Task: estimate the GGA-PBEsol result for ordered Ga0.8Al0.2P in #119 (remark: doubtful).
Answer: electron effective mass m* 0.34 m0

Task: estimate the GGA-PBEsol result for BiGaTeO6 in P312.
Answer: electron effective mass m* 0.51 m0

Task: estimate the DFT-LDA result for GaBr2 in Cm.
Answer: electron effective mass m* 0.75 m0

Task: estimate the r²SCAN result for CaGaAsO in #186 (+0.75% [0001]/[1-100] shear strain) (remark: doubtful).
Answer: electron effective mass m* 0.29 m0

Q: What does r²SCAN give for Pb3Mg2Se2Te3 in #160 (remark: doubtful)?
A: The electron effective mass m* is 0.22 m0.

Q: What does SCAN give for BaTaNO2 in #123?
A: The electron effective mass m* is 0.38 m0.

Q: What does v2-sregTM give for Lu2S2Te in #71 (remark: doubtful)?
A: The electron effective mass m* is 0.35 m0.

Task: estimate the r²SCAN+D3(BJ)-ATM result for C7H8Cl2O4 in C2 (at 2 GPa).
Answer: electron effective mass m* 4.46 m0

Task: estimate the GGA-PBEsol result for C16H30Si2 in P-1 (at 1 GPa) (remark: doubtful).
Answer: electron effective mass m* 4.93 m0

Q: What does r²SCAN+D3(BJ) give for C16H11ClO in #1 ((001) biaxial strain, ε_∥ = +1%, ε_⊥ = 0) (remark: doubtful)?
A: The electron effective mass m* is 5.96 m0.

Task: estimate the r²SCAN result for PbMn2Cl6 in #162 ([0001] axis strained by +2%, remaining dimensions unchanged) (remark: doubtful).
Answer: electron effective mass m* 1.19 m0

Q: What does r²SCAN give for γ-Ni2SiO4?
A: The electron effective mass m* is 1.27 m0.

Task: estimate the DFT-LDA result for ordered Mg0.25Zn0.75O in #8.
Answer: electron effective mass m* 0.21 m0

Q: What does GLLB-SC give for MgPbP2 in I-42d?
A: The electron effective mass m* is 0.13 m0.

Q: What does DFT-LDA give for Mg2BeCd3Te6 in P3m1?
A: The electron effective mass m* is 0.10 m0.

Task: estimate the TASK result for SrGeTe2 in #123 (fixed CaGeTe2 cell).
Answer: electron effective mass m* 0.08 m0

Q: What does DFT-LDA give for C4H8N10S8 in P-1?
A: The electron effective mass m* is 1.58 m0.

Q: What does r²SCAN+D3(BJ) give for SbF4 in #1?
A: The electron effective mass m* is 0.94 m0.

Q: What does DFT-LDA give for C6H6I2N2O in #2 (remark: doubtful)?
A: The electron effective mass m* is 3.05 m0.

Task: estimate the r²SCAN result for Ag2CdSiSTe3 in P1 (P1 order with 50% unlike pairs).
Answer: electron effective mass m* 0.14 m0

Task: estimate the rVV10 result for C18H10Cl2O2S2 in #2 (uniaxial strain ε = +1.5% along [100]) (remark: doubtful).
Answer: electron effective mass m* 4.60 m0

Q: What does GGA-PBEsol give for Ba2LaNbO6 in #12?
A: The electron effective mass m* is 0.77 m0.

Q: What does BLYP give for ordered OsSbTe0.5S0.5 in #2?
A: The electron effective mass m* is 0.48 m0.

Task: estimate the rSCAN result for ordered BiSbS0.5Te2.5 in #160 (uniaxial strain ε = +2% along [11-20]).
Answer: electron effective mass m* 0.24 m0